Q: What does DFT (r2SCAN) give for AlBiS2 (space group P2/c)?
A: The net moment is 0.00 μB per atom.

Q: What does DFT (r2SCAN) give for AlFe6Zr4Si (space group P-3m1)?
A: The net moment is 0.00 μB per atom.